Simulation summary

compound  space group  case  theory  conduction band minimum below the vacuum level [eV]
monoclinic sodium metathioantimonite  -  (001) facet, t_film = 14.2 Å  HSE06  3.7
VMnCsCl6  P312  (11-20) facet, t_film = 12.6 Å  r2SCAN  5.5